| Formula | Symmetry | Case | Functional | Remark | Substitution energy E_sub [eV] |
|---|---|---|---|---|---|
| tetragonal Nb5Se4 | I4/m | Mo-on-Nb substitution (Mo_{Nb}) (7-fold site), substituted fraction x = 1/15 | PBEsol | - | 1.07 |
| rhombohedral Ga7P2As4Sb | R3m | Pb-on-Ga substitution (Pb_{Ga}) (site 3 of 7), substituted fraction x = 1/21 | mBEEF | doubtful: it includes the strain energy of another functional's geometry | 1.91 |
| hexagonal Y8Te | P-62m | Bi-on-Y substitution (Bi_{Y}) (12-fold site), substituted fraction x = 1/24 | vdW-DF3-opt2 | - | -0.71 |
| CsCl-type CoFe | - | Ge-on-Fe substitution (Ge_{Fe}), substituted fraction x = 1/16 | r2SCAN | - | 0.12 |
| orthorhombic K2NaFeO3 | Cmme | F-on-O substitution (F_{O}) (next to 1 Fe), substituted fraction x = 1/12 | HSE06 | - | -1.30 |
| tetragonal Cu2CdO4 | I41/a | Al-on-Cd substitution (Al_{Cd}), substituted fraction x = 1/4 | PET-OMAD-S+D3(BJ) (machine-learned potential) | - | -3.90 |
| alpha-BiFeO3 | - | Li-on-Bi substitution (Li_{Bi}), substituted fraction x = 1/8 | r2SCAN | - | 0.26 |
| monoclinic In6P5As | Pm | S-on-P substitution (S_{P}) (site 2 of 5), substituted fraction x = 1/10 | r2SCAN | - | 0.15 |
| RuIrNi2Al4 | R-3m | Cu substituting for Ir, 1 in 4 | r2SCAN | - | 1.38 |
| monoclinic NaPb2O6I | P21/c | Se-on-O substitution (Se_{O}) (site 1 of 3), substituted fraction x = 1/24 | HSE06 | - | 2.80 |
| Ni2CuAl3 | P4/mmm | Au substituting for Cu, 1 in 4 | PBEsol | - | -0.05 |
| monoclinic Hf2TiPd4As4 | Pm | Si-on-As substitution (Si_{As}) (next to 2 Hf, 4 Pd and 1 Ti), substituted fraction x = 1/16 | SCAN+rVV10 | - | 0.41 |
| wolframite-type ScTaO4 | - | Br-on-O substitution (Br_{O}) (next to 2 Sc and 1 Ta), substituted fraction x = 1/16 | r2SCAN | - | 6.28 |
| tetragonal In4BiTe2 | I41/amd | Cl-on-Te substitution (Cl_{Te}), substituted fraction x = 1/8 | HSE06 | - | -0.76 |
| tetragonal InGa4Al3P8 | P-42m | S-on-P substitution (S_{P}) (next to 1 Al, 2 Ga and 1 In), substituted fraction x = 1/16 | mBEEF | doubtful: it includes the strain energy of another functional's geometry | 0.68 |
| orthorhombic La4RhGa3 | Pmm2 | Zr-on-La substitution (Zr_{La}) (next to 7 Ga), substituted fraction x = 1/16 | r2SCAN+SOC | doubtful: it includes the strain energy of another functional's geometry | 0.71 |
| Sr2AuAl7 | P4mm | Ni substituting for Al (site 1 of 5), 1 in 28 | r2SCAN+rVV10 | - | 0.08 |
| CoSi | P21/c | Ir substituting for Co, 1 in 16 | PET-OMat-S (machine-learned potential) | - | 0.13 |
| orthorhombic BeSnPAs | I212121 | Ga-on-Sn substitution (Ga_{Sn}), substituted fraction x = 1/8 | HSE06 | doubtful: it includes the strain energy of another functional's geometry | 0.23 |
| monoclinic Fe5Co3B4 | Cm | Ni-on-Fe substitution (Ni_{Fe}) (site 4 of 5), substituted fraction x = 1/15 | MACE-MPA-0 (machine-learned potential) | - | 0.17 |
| monoclinic Mg2RhAl4Ge2 | C2/m | Sn-on-Al substitution (Sn_{Al}), substituted fraction x = 1/16 | HSE06 | doubtful: it includes the strain energy of another functional's geometry | 1.37 |
| orthorhombic ZrTe5 | Cmcm | Sn-on-Zr substitution (Sn_{Zr}), substituted fraction x = 1/6 | BEEF-vdW | doubtful | 3.47 |
| RuCo5Al6 | C2/m | Ni substituting for Co (site 1 of 3), 1 in 15 | BEEF-vdW | doubtful: it includes the strain energy of another functional's geometry | -0.08 |
| trigonal InGa3TeSe3 | P3m1 | Bi-on-Te substitution (Bi_{Te}), substituted fraction x = 1/4 | HSE06+D3(BJ) | doubtful: it includes the strain energy of another functional's geometry | 1.61 |
| tetragonal NbV4Fe5 | P4/mmm | Ru-on-Fe substitution (Ru_{Fe}) (14-fold site), substituted fraction x = 1/20 | PET-OMat-S (machine-learned potential) | - | -0.13 |
| hexagonal Mg2RhSn | P63/mmc | Au-on-Rh substitution (Au_{Rh}), substituted fraction x = 1/8 | BEEF-vdW | doubtful: it includes the strain energy of another functional's geometry | 0.46 |
| Ba8Pd3Cu | R-3m | Pt substituting for Pd, 1 in 6 | HSE06 | - | -0.60 |
| trigonal YAuSi | P31m | Li-on-Au substitution (Li_{Au}), substituted fraction x = 1/9 | mBEEF | doubtful: it includes the strain energy of another functional's geometry | 0.24 |
| rhombohedral CoAuSn6 | R-3 | Fe-on-Co substitution (Fe_{Co}), substituted fraction x = 1/4 | HSE06 | - | 0.25 |
| beta-Ti3Au | Pm-3n | Na-on-Au substitution (Na_{Au}), substituted fraction x = 1/8 | PBEsol | - | 4.87 |
| tetragonal AgZn2AlS4 | I-42m | Cd-on-Zn substitution (Cd_{Zn}), substituted fraction x = 1/8 | WC | doubtful: it includes the strain energy of another functional's geometry | 0.42 |
| wurtz-kesterite Li2ZnSnSe4 | - | Te-on-Se substitution (Te_{Se}) (site 2 of 4), substituted fraction x = 1/16 | HSE06 | - | 0.60 |